Computed values

wurtzite AlN, defect pair of a germanium atom occupying an aluminum lattice site and an oxygen atom occupying a nitrogen lattice site, charge +1, spin 1/2, about Cs symmetry, nucleus: Ge with 3 N at 1.89 to 1.90 Å, part of the defect and with the most spin
functional: HSE06
remark: this charge is never the stable one; the isotropic part lacks core polarization
isotropic ⁷³Ge hyperfine constant: -558 MHz
⁷³Ge anisotropic hf coupling A_aniso (A∥ = A_iso + 2A_aniso): -21.7 MHz

substitutional Cl on the O site in amorphous Ga-Zn-O (Ga:Zn = 1:1), site mean, EF set to the CBM, μ values = ½E(Cl2) and ½E(O2)
functional: HSE06
remark: a learned potential made the glass; not checked against measurements
charged-state formation energy (q = +1): 2.37 eV

tausonite (SrTiO3), rhodium atom occupying a titanium lattice site
functional: r2SCAN with HSE06 band edges
remark: such peaks were too low in GaN
peak photon energy emitted if electron capture by the 0 charge state is radiative: 1.25 eV

β-Si3N4(0001) with 6.0 NH2/nm² and 6.0 NH/nm², band of the Mo-N stretch of N bonded to Mo and Si (mixed with the Si-N stretch of N bonded to Mo and Si; twist of NH2 bonded to two Si; one mode per cell) at the reacting site after the step N-H* + MoF6 → N-MoF5* + HF, cell area 1.5 nm²
functional: PBEsol
remark: not checked against measurements; other bonds also changed, which the equation doesn't show; the product may have lower forms
per-cell infrared absorption intensity for light polarized normal to the surface: 210 km/mol

Ge-I, defect pair of a substitutional bismuth dopant and the fluorine interstitial, defect charge 0, lattice constants taken from experiment
functional: r2SCAN
Ge Bader charge averaged over 3 atoms located 6.2 Å from the center of the defect: -0.02 e

Ga2O3 in the amorphous state, Ga atom (bonded to 4 O; 3.65 Å from the defect) at interstitial H (charge -1; as a hydroxyl; nearest metals Ga at 2.5 Å, Ga at 2.6 Å, Ga at 2.9 Å, Ga at 3.2 Å and Ga at 3.2 Å)
functional: r2SCAN
remark: such values missed their lab check; a learned potential made the glass; it may ionize in a larger cell; metals trap two of the electrons
quadrupole interaction constant C_Q of the ⁷¹Ga nucleus: 17.8 MHz
ηQ: 0.54

α-Al2O3(0001) hydroxylated to 15.3 bridging OH/nm², reaction O-H* + Al(acac)3 → O-Al(acac)2* + Hacac (first ligand exchange), 1.37 nm² supercell
functional: r2SCAN+rVV10
remark: a bond of the adsorbed molecule has already changed; includes a rearrangement of the surface
ΔZPE of adsorption prior to reaction: -0.02 eV

Al(CH2CHCH2)(C2H5)2 on Al-terminated NiAl(100)
functional: optB88-vdW//rev-vdW-DF2
remark: the same calculation in rev-vdW-DF2 missed its lab check; some starts fell apart, so it may be short-lived
surface binding energy of the adsorbate, Eb (negative if bound): -2.89 eV
formation energy with Al(s), CH4(g) and H2(g) as reference states: 3.05 eV

α-cristobalite SiO2(101) with 2.4 OSiMe3 and 2.4 OH per nm², Cl atom (bonded to Al; one of 2 alike) of intact adsorbed AlMeCl2, coverage 0.61 per nm²
functional: HSE06 ΔSCF on r2SCAN+rVV10 geometries
remark: its lab check passed, but had no case like this; one of several forms of this termination
Cl 2p3/2 core-level binding energy (CLBE, from the surface's pre-adsorption vacuum level, aligned to one measured peak): 203.59 eV

formation of Co(CO)2(NO)* and CO* from Co(CO)3(NO)* on the Co/Si-terminated (100) facet of CoSi already carrying 13.7 Si adatoms per nm², surface cell area 1.17 nm²
functional: r2SCAN+rVV10//rev-vdW-DF2
remark: the same calculation in rev-vdW-DF2 missed its lab check on clean surfaces' barriers; the slab's lower magnetic state isn't used
TS energy vs. gas-phase reactant: -1.44 eV

bare Si(001)-2×1, reaction B(CH3)3(g) → B(CH3)2* + CH3* (dissociative adsorption; the two halves go to the two atoms of one dimer) at whichever two nearby dimer atoms give the lowest path (bare Si and bare Si), 2.36 nm² supercell
functional: r2SCAN+rVV10
remark: this method missed its lab check on barriers
intrinsic activation energy (adsorbed state to transition state): 0.19 eV
ΔETS (vs. separated reactants): -0.42 eV
Ea (reverse): 1.75 eV
overall reaction barrier, taken as the largest uphill energy difference from any earlier to any later state: 0.19 eV

ferroelectric Pca2_1 Hf0.5Zr0.5O2(001) film sandwiched between W(111) electrodes under short-circuit conditions, 8 cation monolayers, no alloy disorder, single-domain state, abrupt contacts to bcc W strained onto the film, P defined relative to centrosymmetric cubic fluorite
functional: TASK on r2SCAN+rVV10 geometries
remark: the same calculation in r2SCAN+rVV10 missed its lab check; the electrode is strained by up to 6.7%; includes any change in the interface's bonding
electron barrier change ΔΦn upon polarization switching (away from the electrode minus toward it): -1.01 eV

amorphous Ga-Zn-O with Ga:Zn = 1:2, Zn atom (bonded to 3 O and 1 H; to 4 O without the defect; 1.71 Å from the defect) at an O vacancy holding one H (charge +1; as H on metal; the missing O was bonded to 4 Zn; nearest metals Zn at 1.7 Å, Zn at 1.9 Å, Zn at 2.1 Å, Zn at 2.4 Å and Zn at 3.4 Å)
functional: r2SCAN
remark: such values missed their lab check; a learned potential made the glass
⁶⁷Zn quadrupole coupling C_Q (eQV_zz/h): 18.7 MHz
ηQ: 0.46

CuAl2 in I4/mcm, Ru-O pair (Ru on Cu's site and interstitial O), θ phase structure, 96-site supercell
functional: RPBE on rescaled r2SCAN geometries
remark: not checked against measurements; may not be converged with the k-mesh; only an order of magnitude, with no vibrational entropy
log₁₀ K_pair at 100 °C (dilute-limit equilibrium ratio of pair concentration to the product of isolated-solute concentrations, all per host atom): 3.1
log₁₀ K_pair at 400 °C (dilute-limit equilibrium ratio of pair concentration to the product of isolated-solute concentrations, all per host atom): 2.4

amorphous indium gallium zinc oxide with an atomic ratio of In:Ga:Zn = 1:3:6, Zn atom (bonded to 3 O at 1.84 to 1.90 Å), quenched sample no. 7, free of defects
functional: r2SCAN with semicore states
remark: such values missed their lab check; a learned potential made the glass
⁶⁷Zn quadrupole coupling C_Q (eQV_zz/h): 61.3 MHz

NbB2 in P6/mmm, vacancy-mediated migration of indium, on the Nb sublattice, in a pair with one Nb vacancy
functional: RPBE on r2SCAN geometries
remark: not checked against measurements
binding energy of the solute–vacancy pair (positive values mean binding): 0.19 eV

amorphous In-Zn-O with In:Zn = 1:1, Zn atom (bonded to 4 O; 2.25 Å from the defect) at an O vacancy holding two H (charge +2; as one H on metal and a hydroxyl; the missing O was bonded to 2 In and 2 Zn; nearest metals Zn at 1.9 Å, In at 2.1 Å, Zn at 2.6 Å, In at 3.0 Å and In at 3.6 Å)
functional: r2SCAN
remark: such values missed their lab check; a learned potential made the glass
⁶⁷Zn quadrupole coupling C_Q (eQV_zz/h): 15.2 MHz
ηQ: 0.83

H-covered Si0.5Ge0.5(100) surface (2×1, 1 H on each dimer atom), etch step (*Si)Ge(OH)3 + H2O(g) + H2O(g) → *SiH + Ge(OH)4(g) + H2O(g) (H2O breaking the last Ge-Si back bond, with a second H2O as the proton's relay; once the site has reacted with 2 H2O), reacting Ge initially has nearest neighbors O at 1.78, 1.79 and 1.80 Å and Si at 2.40 Å and loses its bond to the one at 2.40 Å, 1.22 nm² cell
functional: rev-vdW-DF2//r2SCAN+rVV10
remark: r2SCAN+rVV10 missed its lab check on barriers; may include the relief of strain in an etched pit; one random arrangement of the alloy; the relay never takes the proton
reverse activation barrier with respect to the adsorbed final state: 1.84 eV

F at the Σ5 symmetric tilt grain boundary with [001] tilt axis and (310) GB plane in bcc Ta, one impurity atom per 1.04 nm²
functional: r2SCAN
remark: this method missed its lab check
energy change on moving the solute from an interstitial site in bulk Ta to the most stable segregation site: -1.05 eV

rearranged form of amorphous InGaZnO4 with OH, then modified (added HF: 5.2 per nm²), recoil ejection of ZnF from the surface, kick along the outward normal to the group ZnF as a whole with ligands that it shared with its neighbours, which has 3 Zn-O, 1 Zn-F and 1 F-Zn bonds to the surface and whose Zn lies 3.80 Å below the highest atom, 1.16 nm² cell at 0 K
functional: RPBE on r2SCAN geometries
remark: not checked against measurements; a learned potential made the glass
energy to remove a neutral ZnF fragment to infinity without any relaxation: 6.22 eV

W(110)-(2×1)-O surface (0.5 ML, threefold hollow sites), reaction N2H4 → NHNH2* + H* (dissociative adsorption), 1.13 nm² surface cell
functional: r2SCAN+rVV10
R(H-N) in the transition-state geometry, bond broken: 1.35 Å
minimum possible magnitude of the imaginary frequency at the saddle point: 743 1/cm

GeSe in the amorphous state, reaction Ge-Se + HCl → Ge-Cl + H-Se of one molecule with one Ge-Se bond, attack on Ge bonded to 1 Se and 3 Ge, at one 2.41 Å bond chosen for a low-energy TS, the leaving Se linking 2 Ge at 113°
functional: transition-state theory on r2SCAN+rVV10
remark: not checked against measurements; a learned potential made the glass; the attacked bond doesn't fully break; no tunnelling or back reaction
log10 of the frequency factor in s⁻¹ at 25 °C, zero-point term included: 13.0
log10 of the reaction rate constant k in s⁻¹ at 400 °C, starting from the molecular precursor state beside the bond: 6.5
common logarithm of the rate per bond in s⁻¹ at sorption equilibrium with 1 bar of gas at 400 °C: 4.0
log10 of the frequency factor in s⁻¹ at 400 °C, zero-point term included: 12.7
log10 of the reaction rate constant k in s⁻¹ at 900 °C, starting from the molecular precursor state beside the bond: 9.0
common logarithm of the rate per bond in s⁻¹ at sorption equilibrium with 1 bar of gas at 900 °C: 4.9

intergranular diffusion of C along the Σ9 (114)[1-10] symmetric tilt boundary in bcc Mo
functional: RPBE
remark: the same calculation in r2SCAN missed its lab check
diffusion activation energy along [1-10], including any defect formation: 1.59 eV
diffusion activation energy along [22-1], including any defect formation: 3.25 eV
activation energy difference relative to bulk diffusion, along the easiest direction: 0.35 eV
lowest grain-boundary diffusion activation energy relative to bulk, including the segregation energy: -2.14 eV

R-type (parallel) bilayer GaS sliding from the AbbA BccB state to the AbbA CaaC state, +4% equibiaxial strain, bottom-up stacking notation, uppercase anions
functional: LDA
remark: not checked against measurements
shear domain wall energy (Frenkel-Kontorova model): 0.766 eV/nm
energy per unit length of a tensile strain soliton (FK model): 1.183 eV/nm
tensile domain wall thickness in the FK model: 5.66 nm

Pt in Fm-3m, Ga on Pt's site at the coherent twin boundary on (111)
functional: PBEsol on r2SCAN geometries
remark: not checked against measurements
E_seg at the site nearest the fault plane, negative for binding: 0.000 eV
minimum segregation energy among sites near the fault, negative if attractive: -0.007 eV

bare TiN(100), surface N atom (bonded to 5 Ti, and to Hf of the adsorbate; 0.1 Å above the adsorbate-free surface's top heavy atom) beside the adsorbed product of the step Hf(NMe2)3* → Hf(NMe2)2* + NMe2* (earlier: Hf(NMe2)4 dissociates at its bond to NMe2), coverage 0.86 per nm²
functional: PBEsol ΔSCF on r2SCAN+rVV10 geometries
remark: its lab check passed, but had no case like this; the program warned about the relaxation's electronic state; the product may have lower forms
BE(N 1s) relative to the Fermi edge with single-line experimental calibration: 397.40 eV
nitrogen 1s core-electron binding energy shift (ΔCEBE) from the same level in the substrate: -0.04 eV

amorphous Ga-Zn-O with Ga:Zn = 2:1, O atom (bonded to 1 Ga and 3 Zn at 1.84 to 2.27 Å), quenched sample no. 8, free of defects
functional: LAK on r2SCAN geometries
remark: such values missed their lab check; a learned potential made the glass
oxygen-17 quadrupolar coupling C_Q: 2.44 MHz

amorphous Ga-Zn-O with Ga:Zn = 1:5, Zn atom (bonded to 4 O; 3.70 Å from the defect) at interstitial H (charge -1; as H on metal; nearest metals Zn at 1.6 Å, Zn at 1.7 Å, Ga at 3.3 Å, Zn at 3.4 Å and Zn at 3.5 Å)
functional: LAK on r2SCAN geometries
remark: such values missed their lab check; a learned potential made the glass; usually not the lowest form at this charge; includes a lasting rearrangement of the glass
⁶⁷Zn quadrupole coupling C_Q (eQV_zz/h): -11.5 MHz

H interstitial near the interface of fully strained Al0.5Ga0.5N on GaN(0001), Ga-polar (0001) GaN/Al0.5Ga0.5N interface 1, 6.3 Å into the Al0.5Ga0.5N, charge +1 bonded to 1 Ga and 1 N, charge -1 bonded to 2 Al and 1 Ga
functional: TASK
remark: one site in one model; the H stays a proton, with its electrons on the stack's own atoms; its depth differs with its charge; the same calculation in HSE06 missed its lab check
U_eff (q = 0): -2.26 eV

elementary step CH3CH2I* → CH2CH2I* + H* on CO-covered Ru(0001) with 9.8 preadsorbed CO per nm², surface cell area 1.02 nm²
functional: r2SCAN+rVV10//rev-vdW-DF2
remark: the same calculation in rev-vdW-DF2 missed its lab check on clean surfaces' barriers; only an estimate, as no saddle converged; the clean surface's value is doubtful; further bonds break past the saddle
ETS(covered) − ETS(clean), both relative to the gas phase: 1.04 eV

m-HfO2(-111) surface, adsorbate-free, reaction AlCl3 → AlCl2* + Cl* (dissociative adsorption), 1.31 nm² supercell
functional: r2SCAN+rVV10
post-reaction bond distance R(Al-O) of the newly formed bond: 1.81 Å
post-reaction bond distance R(Cl-Hf) of the newly formed bond: 2.88 Å

the aqueous oxidation of the Ge-Ge bond of GeH2(GeH3)-GeH3 (a cluster model of germanium) by H2O2, 4 further explicit waters, etchant at 1 mol/L, one-step oxidation
functional: r2SCAN-D4/SMD//B3LYP-D4
remark: this method missed its lab check; another saddle is lower in this method; ωB97M-V's barriers for Ge and SiGe are far above those from measured etch rates
Gibbs free energy of activation ΔG‡ at 25 °C for the greatest climb from the reactants or any previously reached minimum: 129.8 kJ mol⁻¹
log10 of the Eyring rate constant per bond (s⁻¹) at 25 °C and 1 M etchant: -9.9